ordered TlBr<sub>0.25</sub>Cl<sub>0.75</sub> in No. 229 by G₀W₀@r²SCAN (with r²SCAN's spin-orbit coupling added) => computed least direct gap by G0W0 with spin-orbit coupling 2.86 eV, computed excess of the least direct gap over the band gap by G0W0 with spin-orbit coupling 0.00 eV
Ta14HgTe2Se2 in P-4m2 by r²SCAN => volume 22 Å³/atom
Re5IrAl7 in I4mm by GGA-PBEsol => volume 14 Å³/atom
BiRh<sub>2</sub> (0001) surface in No. 194 by r²SCAN+rVV10 => work function 4.2 eV
VCrN<sub>2</sub> in No. 187 by r²SCAN => net magnetic moment 0.0 μB/atom
Th<sub>9</sub>Ni<sub>3</sub>O<sub>16</sub> in No. 164 by r²SCAN => volume 15 Å³/atom
LaMoB4 in Pbam by r²SCAN => bulk modulus 195 GPa
SnCu<sub>3</sub>S<sub>4</sub> (102) surface in No. 121 by r²SCAN (remark: on (102), with the saddle 0.32 eV below the gas) => barrier to splitting gaseous H2O in r2SCAN 0.00 eV